Computed values

formula & case & method & remark & result \\
\hline
gas-phase reaction CH3CHO → CH3 + HCO & - & PBE0-D3(BJ) & - & enthalpy of reaction at 298 K 352.2 kJ mol⁻¹; ΔS_reaction (T = 298 K, P = 1 bar) 157 J/(mol K) \\
gas-phase formation of Al(CH3)Cl2 and CH4 from Al(CH3)2Cl and HCl by protonolysis & - & PBE0-D3(BJ)//ωB97X-D3(BJ) & - & ΔH_rxn at 298 K -155.4 kJ mol⁻¹ \\
vapor-phase exchange reaction of AlCl3 with SiH3N(CH3)2 yielding Al(N(CH3)2)Cl2 and SiH3Cl & - & ωB97M-V//ωB97X-D3(BJ) & not checked against measurements & ΔH_rxn at 298 K 10.7 kJ mol⁻¹; molar Gibbs energy change on reaction at 100 °C and a pressure of 1 bar 15.0 kJ mol⁻¹; molar Gibbs energy change on reaction at 200 °C and a pressure of 1 bar 16.3 kJ mol⁻¹; molar Gibbs energy change on reaction at 300 °C and a pressure of 1 bar 17.7 kJ mol⁻¹; molar Gibbs energy change on reaction at 400 °C and a pressure of 1 bar 19.1 kJ mol⁻¹ \\
the gas-phase reaction Ru(MeCp)2 → Ru(cyclo[C(CH2)CHCHCHCH])(MeCp) + H & - & r²SCAN-D4//PBE0-D3(BJ) & not checked against measurements & enthalpy of reaction at 298 K 359.7 kJ mol⁻¹ \\
the gas-phase reaction Al(C2H5)2(CH3O) → AlH(C2H5)2 + HCHO & - & RPBE//PBE0-D3(BJ) & not checked against measurements & enthalpy of reaction at 298 K 189.1 kJ mol⁻¹ \\
addition channel of the gas-phase WOCl4 + BH3 reaction leading to WH(BH2O)Cl4 & - & ωB97M-V//ωB97X-D3(BJ) & not checked against measurements; a species has a lower, rearranged form & ΔH_rxn at 298 K -28.4 kJ mol⁻¹; molar Gibbs energy change on reaction at 100 °C and a pressure of 1 bar 15.0 kJ mol⁻¹; molar Gibbs energy change on reaction at 200 °C and a pressure of 1 bar 27.5 kJ mol⁻¹; molar Gibbs energy change on reaction at 300 °C and a pressure of 1 bar 40.1 kJ mol⁻¹; molar Gibbs energy change on reaction at 400 °C and a pressure of 1 bar 52.5 kJ mol⁻¹ \\
homogeneous gas reaction in which TaF5 and Zn(C2H5)2 swap ligands to yield Ta(C2H5)F4 and Zn(C2H5)F & - & PBE0-D3(BJ)//ωB97X-D3(BJ) & not checked against measurements & ΔH_rxn at 298 K 41.6 kJ mol⁻¹ \\
the gas-phase reaction NiI2 + NH3 → NiI(NH2) + HI & - & ωB97M-V//PBE0-D3(BJ) & not checked against measurements & enthalpy of reaction at 298 K 100.2 kJ mol⁻¹; Gibbs energy change on reaction at 298 K and 1 bar 95 kJ mol⁻¹; Gibbs energy change on reaction at 500 K and 1 bar 91 kJ mol⁻¹; Gibbs energy change on reaction at 700 K and 1 bar 86 kJ mol⁻¹ \\
the gas-phase ligand exchange RhF6 + BH3 → RhHF5 + BH2F & - & ωB97M-V//ωB97X-D3(BJ) & not checked against measurements; a species has a lower, rearranged form & ΔH_rxn at 298 K -222.8 kJ mol⁻¹; molar Gibbs energy change on reaction at 100 °C and a pressure of 1 bar -243.3 kJ mol⁻¹; molar Gibbs energy change on reaction at 200 °C and a pressure of 1 bar -248.3 kJ mol⁻¹; molar Gibbs energy change on reaction at 300 °C and a pressure of 1 bar -253.2 kJ mol⁻¹; molar Gibbs energy change on reaction at 400 °C and a pressure of 1 bar -258.0 kJ mol⁻¹ \\
gas-phase reaction P(NEt2)3 + H2O → P(NEt2)2(OH) + HNEt2 & - & CCSD(T)//PBE0-D3(BJ) & not checked against measurements & enthalpy of reaction at 298 K -20.5 kJ mol⁻¹ \\
gas-phase reaction Rh(acac)3 + HF → RhF(acac)2 + Hacac & acac: acetylacetonato & PBE0-D3(BJ) & not checked against measurements & enthalpy of reaction at 298 K 150.2 kJ mol⁻¹; entropy of reaction, ΔS_rxn (T = 298 K, P = 1 bar) 87 J/(mol K) \\
the gas-phase reaction InCl3 + H2S → InCl2(SH) + HCl & - & ωB97M-V//PBE0-D3(BJ) & not checked against measurements & enthalpy of reaction at 298 K 16.6 kJ mol⁻¹; Gibbs energy change on reaction at 298 K and 1 bar 15 kJ mol⁻¹; Gibbs energy change on reaction at 500 K and 1 bar 14 kJ mol⁻¹; Gibbs energy change on reaction at 700 K and 1 bar 12 kJ mol⁻¹ \\
gas-phase silylation Ru(C2H5)Cp(CO)2 + SiH4 → Ru(SiH3)Cp(CO)2 + C2H6 & - & PBE0-D3(BJ)//ωB97X-D3(BJ) & not checked against measurements & ΔH_rxn at 298 K -130.8 kJ mol⁻¹ \\
addition channel of the gas-phase CrO2Cl2 + H2 reaction leading to Cr(OH)2Cl2 & - & PBE0-D3(BJ)//ωB97X-D3(BJ) & not checked against measurements & ΔH_rxn at 298 K -257.5 kJ mol⁻¹ \\
gas-phase reaction NiCl2 + NH3 → NiCl(NH2) + HCl & - & r²SCAN-D4//PBE0-D3(BJ) & not checked against measurements & enthalpy of reaction at 298 K 83.8 kJ mol⁻¹ \\
the gas-phase reaction Al(N(CH3)2)2(MeCp) → AlH(N(CH3)2)(MeCp) + CH3NCH2 & - & CCSD(T)//PBE0-D3(BJ) & not checked against measurements & enthalpy of reaction at 298 K 142.9 kJ mol⁻¹ \\
gas-phase reaction cyclo[C(CH2CH3)CH2CH2CH2CH] → cyclo[C(CH2CH3)CHCH2CHCH] + H2 & - & rev-vdW-DF2//PBE0-D3(BJ) & not checked against measurements & enthalpy of reaction at 298 K 87.4 kJ mol⁻¹ \\
gas-phase silylation Ni(CH2CHCH2)Cp + Si2H6 → Ni(SiH3)Cp + SiH3CH2CHCH2 & - & CCSD(T)//ωB97X-D3(BJ) & not checked against measurements; a large T1 diagnostic & ΔH_rxn at 298 K 134.6 kJ mol⁻¹ \\
gas-phase reaction WF6 + SiF(OH)(OSiH3)2 → W(OSiF(OSiH3)2)F5 + HF & second reactant: a molecular model of a silanol beside a fluoride; surface modeled: silica & r²SCAN-D4//ωB97X-D3(BJ) & not checked against measurements & ΔH_rxn at 298 K 0.1 kJ mol⁻¹ \\
gas-phase reaction TaCl4 → TaCl3 + Cl & - & ωB97M(2)//PBE0-D3(BJ) & a ground state's spin is unsure & enthalpy of reaction at 298 K 419.8 kJ mol⁻¹ \\
gas-phase reaction PtF3 → PtF2 + F & - & ωB97M(2)//PBE0-D3(BJ) & not checked against measurements; spin-orbit coupling is treated only roughly & enthalpy of reaction at 298 K 223.8 kJ mol⁻¹ \\
the gas-phase ligand exchange TiF4 + AlCl3 → TiClF3 + AlCl2F & - & r²SCAN-D4//ωB97X-D3(BJ) & not checked against measurements & ΔH_rxn at 298 K 2.5 kJ mol⁻¹ \\
homogeneous gas reaction in which Ga(CH3)3 and TiCl4 swap ligands to yield Ga(CH3)2Cl and Ti(CH3)Cl3 & - & CCSD(T)//ωB97X-D3(BJ) & not checked against measurements & ΔH_rxn at 298 K 8.5 kJ mol⁻¹ \\
the gas-phase reaction cymene → cyclo[C(CH3)CHCHC(CHCH3)CHCH] + CH3 & cymene: p-cymene & ωB97M-V//PBE0-D3(BJ) & - & enthalpy of reaction at 298 K 321.4 kJ mol⁻¹ \\
the gas-phase reaction CH2CHCHO → CH2CHCO + H & - & CCSD(T)//PBE0-D3(BJ) & - & enthalpy of reaction at 298 K 380.6 kJ mol⁻¹ \\
gas-phase addition MoO2(acac)2 + H2 → Mo(acac)2(OH)2 & acac: acetylacetonate & r²SCAN-D4//ωB97X-D3(BJ) (ωB97X-V for some structures) & not checked against measurements & ΔH_rxn at 298 K -0.5 kJ mol⁻¹ \\
gas-phase reaction TiHCl3 → TiCl2 + HCl & - & ωB97M-V//PBE0-D3(BJ) & not checked against measurements; unsure, as CCSD(T) disagrees & enthalpy of reaction at 298 K 196.0 kJ mol⁻¹; Gibbs energy change on reaction at 298 K and 1 bar 151 kJ mol⁻¹; Gibbs energy change on reaction at 500 K and 1 bar 120 kJ mol⁻¹; Gibbs energy change on reaction at 700 K and 1 bar 90 kJ mol⁻¹ \\
the gas-phase reaction ZrCp(OtBu)3 → ZrCp(OH)(OtBu)2 + Me2C=CH2 & - & ωB97M(2)//PBE0-D3(BJ) & not checked against measurements & enthalpy of reaction at 298 K 80.2 kJ mol⁻¹ \\
gas-phase reaction Hf(NMe2)3(OEt) → Hf(NMe2)3(OH) + C2H4 & - & ωB97M-V//PBE0-D3(BJ) & not checked against measurements & enthalpy of reaction at 298 K 62.0 kJ mol⁻¹; Gibbs energy change on reaction at 298 K and 1 bar 14 kJ mol⁻¹; Gibbs energy change on reaction at 500 K and 1 bar -22 kJ mol⁻¹; Gibbs energy change on reaction at 700 K and 1 bar -58 kJ mol⁻¹ \\
gas-phase formation of Ru(NH2NH)F4 and HF from RuF5 and N2H4 by protonolysis & - & PBE0-D3(BJ)//ωB97X-D3(BJ) & the same calculation in ωB97M-V missed its lab check on transition metals' reaction enthalpies; spin-contaminated & ΔH_rxn at 298 K -185.1 kJ mol⁻¹ \\
the gas-phase reaction MoCp(allyl)(CO)2 + NH3 → Mo(allyl)(NH2)(CO)2 + CpH & - & r²SCAN-D4//PBE0-D3(BJ) & not checked against measurements & enthalpy of reaction at 298 K 187.6 kJ mol⁻¹ \\
gas-phase reaction AlH(CH3)2 → Al(CH3)2 + H & - & r²SCAN-D4//PBE0-D3(BJ) & not checked against measurements & enthalpy of reaction at 298 K 339.6 kJ mol⁻¹ \\